r²SCAN+D3(BJ) predicts that Hf2Zr2NbS10 in P3m1, trigonal (ε_biax = +0.5% in the (0001) plane) has a mean atomic volume of 22.0 Å^3/atom. SevenNet-0 (machine-learned potential) predicts that VMn3Se6 in R-3, rhombohedral has a mean atomic volume of 20.8 Å^3/atom. SCAN predicts that Mg2ZrPbO6 in R3, rhombohedral has a mean atomic volume of 11.7 Å^3/atom. PBEsol gives Ti7Mo6 in R-3m, rhombohedral (ε_biax = -0.75% in the (0001) plane) a mean atomic volume of 16.2 Å^3/atom.